Simulation summary

O vacancy holding one H in amorphous In-Zn oxide (In:Zn = 1:1), 15 sampled sites that can trap electrons, Fermi level at the conduction band minimum
functional: DD-PBE0
remark: a learned potential made the glass; not checked against measurements
share of sites whose stable charge is +1: 100 %

Si0.5Ge0.5(100) (2×1) reconstruction with one Cl on each atom of the dimers, etch step (*Si)SiCl3 + Cl2(g) → *SiCl + SiCl4(g) (Cl2 breaking the last Si-Si back bond; once the site has reacted with 2 Cl2), 1.22 nm² cell
functional: r2SCAN+rVV10
remark: not checked against measurements; includes the strain of a crowded layer; one random arrangement of the alloy
reaction energy (from the separated reactants to the separated products): -4.55 eV

amorphous InGaZnO4, H atom (of a hydroxyl; nearest O at 0.984 and 1.71 Å; its O has Ga at 1.96 Å (which has 4 O), Zn at 2.16 Å (4 O), Ga at 2.17 Å (5 O)) at interstitial H (charge -1; as a hydroxyl; nearest metals Zn at 2.3 Å, Ga at 2.3 Å, Ga at 2.5 Å, Ga at 2.6 Å and Zn at 2.9 Å)
functional: HSE06 on r2SCAN geometries
remark: such values missed their lab check, which had only other elements; a learned potential made the glass; it may ionize in a larger cell; metals trap two of the electrons, and in HSE06 such forms are almost never as stable as charge +1
quadrupole coupling C_Q of ²H: 0.236 MHz
field-gradient asymmetry η: 0.02

gas-phase reaction Y(OEt)3 → Y(OH)(OEt)2 + C2H4
functional: PBE0-D3(BJ)
remark: not checked against measurements
reaction enthalpy at 298 K: 71.8 kJ/mol
reaction entropy at 298 K and 1 bar: 157 J/(mol K)

non-crystalline Si3N4 with 4.3 surface NH2 and 4.3 surface NH per square nanometer, (cyclopentadienyl)tris(dimethylamido)hafnium adsorbed on a full inhibitor layer of benzenethiol (bound by PhSH + NH2* → C6H5S* + NH3; 3.4 per nm²), 1.16 nm² cell, gas at 10 Pa
functional: transition-state theory on HSE06-D3(BJ)//r2SCAN+rVV10
remark: not checked against measurements; one patch of a glass that a learned potential made; the slab has a lower form; with estimated vibrations
log10 of the equilibrium fractional coverage by the intact molecule, ignoring reactions (250 °C): -8.6

6-cation-layer brookite TiO2(001) slab in vacuum, indexed on a 9.2 × 5.4 × 5.1 Å cell, with 1 × (O replaced by 2 F) on each face per 50 Å² cell
functional: r2SCAN+rVV10
remark: not checked against measurements
mean bond length of O bound to 3 cations (at the surface): 1.97 Å
mean Bader charge of O bound to 3 cations (at the surface): -1.17 e

2H-molybdenum(IV) selenide, B at an interstitial site (B_{i}), with the pure elements as reservoirs
functional: r2SCAN+rVV10 with HSE06 band edges
remark: a lower state may be missing; not checked against measurements
formation energy with Fermi level in mid gap: 2.81 eV
most stable charge with Fermi level in mid gap: 0.00 e

amorphous oxide with a metal composition of In:Ga:Zn = 1:2:1, O atom (neighbours Ga at 1.83 Å (which has 4 O), Ga at 1.86 Å (5 O), In at 2.13 Å (5 O)), defect-free, quenched sample 3
functional: r2SCAN ΔSCF
remark: not checked against measurements; a learned potential made the glass
core-level O 1s binding-energy shift (relative to its element's mean in the defect-free film): 0.47 eV

polar orthorhombic (Pca21) Hf0.5Zr0.5O2 with Gd on 6.25% of the cation sites, Sc on 6.25% of the cation sites and compensating vacancies on 3.12% of the O sites, stress-free, one quasi-random Hf14Zr14Gd2Sc2O62 cell, uniform polarization reversal with the polar and spacer layers swapping roles
functional: PBEsol
remark: the same calculation in r2SCAN+rVV10 missed its lab check; the polar phase is strongly distorted; real films switch at far lower fields
intrinsic coercive field from the path's steepest slope (forward): 5.6 MV/cm
intrinsic coercive field from the path's steepest slope (backward): 1.0 MV/cm

Si-C cleavage by HF2⁻(aq) in Si(OH)3-CH2SiH3 (cluster model for SiC or SiCO), no further explicit waters, etchant at 1 mol/L, associative path
functional: ωB97M-V/SMD//B3LYP-D4
remark: this method missed its lab check; B3LYP-D4 and ωB97M-V disagree, so the saddle may be misplaced; with so few waters the separated reactants lie too high, so the etchant seems too reactive
gas-phase electronic part of the Gibbs energy barrier at 25 °C: 98.0 kJ/mol
continuum solvation part of the Gibbs energy barrier at 25 °C: 27.0 kJ/mol
zero-point part of the Gibbs energy barrier at 25 °C: -4.6 kJ/mol
thermal enthalpy part of the Gibbs energy barrier at 25 °C: 0.2 kJ/mol
entropic (-TΔS) part of the Gibbs energy barrier at 25 °C: 1.0 kJ/mol

B-tantalum(V) oxide [C2/c], Ta-site Ag (Ag_{Ta})
functional: r2SCAN
remark: the spin is unsure
local moment on the Ag atom (charge -3, in its PAW sphere): 0.52 μB

N vacancy with added H near the interface of pseudomorphic Al0.25Ga0.75N on GaN(0001), 1.6 Å into the GaN from interface 1, the Ga face, (0001), of GaN against Al0.25Ga0.75N
functional: HISS
remark: one site in one model; the passivant doesn't stay bonded at the defect; the same calculation in HSE06 missed its lab check
transition level above valence band of GaN (+2/0): 2.76 eV